Simulation summary

compound, space group, theory, result
orthorhombic cesium potassium bromide CsK2Br3, Immm, GGA-PBEsol, VRH shear modulus G 6.86 GPa; aggregate Young's modulus Y (VRH) 17.68 GPa; Hill-averaged Poisson ratio 0.289; isotropic aggregate VP 2.692 km s⁻¹; polycrystalline shear wave velocity 1.468 km s⁻¹
monoclinic Sc2Zr2SeS5, Pm, SevenNet-0 (machine-learned potential), VRH shear modulus G 25.40 GPa; aggregate Young's modulus Y (VRH) 60.95 GPa; highest zone-center phonon frequency of the computed cell 331.1 cm⁻¹; mixing energy relative to ScZrSe3 and ScZrS3 in the P-6c2 structure 1.609 meV atom⁻¹; Hill-averaged Poisson ratio 0.200; isotropic aggregate VP 4.253 km s⁻¹
monoclinic Fe3Pt5Co2 intermetallic, P2/m, EAM (force field), VRH shear modulus G 60.78 GPa; aggregate Young's modulus Y (VRH) 167.1 GPa; highest zone-center phonon frequency of the computed cell 238.3 cm⁻¹; Hill-averaged Poisson ratio 0.375; isotropic aggregate VP 4.314 km s⁻¹; polycrystalline shear wave velocity 1.931 km s⁻¹
hexagonal Zr6ZnBi2 intermetallic, P-62m, PET-OMAD-S (machine-learned potential), VRH shear modulus G 44.86 GPa; aggregate Young's modulus Y (VRH) 116.7 GPa; elastic constant C11 160.5 GPa; elastic constant C12 71.59 GPa; elastic constant C13 76.41 GPa; elastic constant C33 117.7 GPa
orthorhombic lithium tantalum bismuth oxide Li6TaBiO8, Fmm2, MACE-MPA-0 (machine-learned potential), VRH shear modulus G 53.02 GPa; aggregate Young's modulus Y (VRH) 132.8 GPa; highest zone-center phonon frequency of the computed cell 787.2 cm⁻¹; mixing energy relative to Li3BiO4 and Li3TaO4 in the I-43m structure -14.68 meV atom⁻¹; Hill-averaged Poisson ratio 0.253; isotropic aggregate VP 5.321 km s⁻¹
monoclinic palladium telluride Pd5Te, C2/m, PET-OMat-S (machine-learned potential), VRH shear modulus G 32.18 GPa; aggregate Young's modulus Y (VRH) 89.35 GPa; Hill-averaged Poisson ratio 0.388; isotropic aggregate VP 4.004 km s⁻¹; polycrystalline shear wave velocity 1.710 km s⁻¹; θD from the mean sound velocity 225.6 K
rhombohedral Cu3VSTe3, R3m, PET-OMAD-S+D3(BJ) (machine-learned potential), VRH shear modulus G 19.54 GPa; aggregate Young's modulus Y (VRH) 50.89 GPa; elastic constant C11 86.32 GPa; elastic constant C12 41.92 GPa; elastic constant C13 25.69 GPa; elastic constant C33 49.30 GPa
tetragonal Mn4RhCo3 intermetallic, I4/mmm, PET-OMat-S (machine-learned potential), VRH shear modulus G 83.67 GPa; aggregate Young's modulus Y (VRH) 219.2 GPa; elastic constant C11 318.1 GPa; elastic constant C12 102.4 GPa; elastic constant C13 154.0 GPa; elastic constant C33 273.9 GPa
orthorhombic Co4Ni intermetallic, Immm, SevenNet-0 (machine-learned potential), VRH shear modulus G 64.09 GPa; aggregate Young's modulus Y (VRH) 167.7 GPa; Hill-averaged Poisson ratio 0.308; isotropic aggregate VP 5.070 km s⁻¹; polycrystalline shear wave velocity 2.669 km s⁻¹; θD from the mean sound velocity 401.1 K
La4Y4Sn3GeO2, Amm2, SevenNet-0 (machine-learned potential), VRH shear modulus G 17.56 GPa; aggregate Young's modulus Y (VRH) 48.27 GPa; highest zone-center phonon frequency of the computed cell 254.5 cm⁻¹; mixing energy relative to La2Y2Sn2O and La2Y2Ge2O in the I4/mmm structure -8.043 meV atom⁻¹; Hill-averaged Poisson ratio 0.375; isotropic aggregate VP 3.796 km s⁻¹
tetragonal copper chromium sulfide Cu2CrS4, P-42m, r²SCAN+rVV10, VRH shear modulus G 18.50 GPa; aggregate Young's modulus Y (VRH) 46.69 GPa; elastic constant C11 119.2 GPa; elastic constant C12 18.15 GPa; elastic constant C13 9.25 GPa; elastic constant C33 34.33 GPa
Fe5Co4, I4/mmm, EAM (force field), VRH shear modulus G 69.67 GPa; aggregate Young's modulus Y (VRH) 185.8 GPa; elastic constant C11 222.6 GPa; elastic constant C12 168.5 GPa; elastic constant C13 167.2 GPa; elastic constant C33 220.6 GPa
Ba2ZnAsSb, P21/m, GGA-PBEsol, VRH shear modulus G 15.01 GPa; aggregate Young's modulus Y (VRH) 38.55 GPa; Hill-averaged Poisson ratio 0.284
tetragonal In4PAs2Sb, I-42m, GGA-PBEsol, VRH shear modulus G 25.82 GPa; aggregate Young's modulus Y (VRH) 66.88 GPa; elastic constant C11 77.25 GPa; elastic constant C12 42.82 GPa; elastic constant C13 43.19 GPa; elastic constant C33 76.13 GPa
tetragonal titanium chromium germanide Ti4CrGe3, I4/mcm, PET-OMat-S (machine-learned potential), VRH shear modulus G 79.82 GPa; aggregate Young's modulus Y (VRH) 201.7 GPa; elastic constant C11 276.7 GPa; elastic constant C12 100.1 GPa; elastic constant C13 64.01 GPa; elastic constant C33 270.8 GPa
triclinic Cu4Hg2Si2Te7S, P1, PET-MAD-S 1.6+D3(BJ) (machine-learned potential), VRH shear modulus G 19.93 GPa; aggregate Young's modulus Y (VRH) 53.14 GPa; highest zone-center phonon frequency of the computed cell 455.1 cm⁻¹; mixing energy relative to Cu2HgSiS4 and Cu2HgSiTe4 in the Pmn21 structure 14.58 meV atom⁻¹; Hill-averaged Poisson ratio 0.333; isotropic aggregate VP 3.524 km s⁻¹